Calculated properties

When the reaction HfCp(NMe2)3 → Hf(C5H5)(NMe2)2* + NMe2* (opening one of the surface's Si-O bonds; HfCp(NMe2)3 = (cyclopentadienyl)tris(dimethylamido)hafnium) on dried amorphous SiO2, with strained, exposed Si and 1.4 free OH per nm² (1.45 nm² cell, gas at 10 Pa) is calculated with transition-state theory on HSE06-D3(BJ)//r²SCAN+rVV10 (remark: r2SCAN+rVV10 missed its lab check on sticking probabilities; a lower path may exist; an unconfirmed saddle; one patch of a glass that a learned potential made; the adsorbed molecule has a nearly broken bond; the slab has a lower form; with estimated vibrations), the Arrhenius activation energy for reaction from the adsorbed state (250 °C) is 1.22 eV and the lg(k/s⁻¹) for the reaction starting from the adsorbed state, 250 °C is 4.9.